According to PW91, ZnGeTe2 (space group P4/mmm) has an electronic density of states near the Fermi level (within about 0.2 eV) of 0.242 states/eV per atom and an average band velocity magnitude at E_F of 5.952 10⁵ m/s.
According to DFT-PBEsol, AlMg (space group No. 166) (under uniaxial strain of -1% in the [11̄00] direction) has an electronic density of states near the Fermi level (within about 0.2 eV) of 0.421 states/eV per atom, an average band velocity magnitude at E_F of 11.51 10⁵ m/s, a strain-induced change in total energy of 0.389 meV atom⁻¹ and a uniaxial normal stress (compression negative) of -0.701 GPa.
According to RPBE, Bi₆YNa (space group No. 123) (at 3 GPa) has an electronic density of states near the Fermi level (within about 0.2 eV) of 0.458 states/eV per atom.
At the PW91 level, SnNbSe₂Te₂ (space group No. 187) (at 3 GPa) shows an electronic density of states near the Fermi level (within about 0.2 eV) of 0.509 states/eV per atom.
At the DFT-r2SCAN level, ReWTe₄ (space group No. 187) shows an electronic density of states near the Fermi level (within about 0.2 eV) of 0.562 states/eV per atom.
At the r²SCAN+D3(BJ) level, Heusler Zn₂CuAu (space group No. 225) (under uniaxial strain of +2% in the [111] direction) shows an electronic density of states near the Fermi level (within about 0.2 eV) of 0.235 states/eV per atom and an average band velocity magnitude at E_F of 14.09 10⁵ m/s.
At the DFT-PBEsol level, ZnAl (space group Cmmm) shows an electronic density of states near the Fermi level (within about 0.2 eV) of 0.368 states/eV per atom and an average band velocity magnitude at E_F of 13.47 10⁵ m/s.
At the vdW-DF-cx level, SnNbS₂Se₂ (space group No. 156) (+1.6% (0001) biaxial strain) shows an electronic density of states near the Fermi level (within about 0.2 eV) of 0.458 states/eV per atom.
According to DFT-PBEsol, ZnGePSb (space group No. 25) has an electronic density of states near the Fermi level (within about 0.2 eV) of 0.177 states/eV per atom and an average band velocity magnitude at E_F of 3.578 10⁵ m/s.
At the PBE+U level, ZnCuO₂ (space group No. 156) shows an electronic density of states near the Fermi level (within about 0.2 eV) of 0.556 states/eV per atom and an average band velocity magnitude at E_F of 2.584 10⁵ m/s.
At the DFT-PBE level, titanium(III) nitride (TiN) shows an electronic density of states near the Fermi level (within about 0.2 eV) of 0.426 states/eV per atom and an average band velocity magnitude at E_F of 6.998 10⁵ m/s.
According to WC, MoSi2-type Au2Al (space group I4/mmm) (at 4 GPa) has an electronic density of states near the Fermi level (within about 0.2 eV) of 0.234 states/eV per atom and an average band velocity magnitude at E_F of 11.59 10⁵ m/s.